Computed values

Task: estimate the DFT-r2SCAN result for a neutral Ta vacancy in TaRh2 (Pnma) (Ta-rich).
Answer: defect formation energy 3.27 eV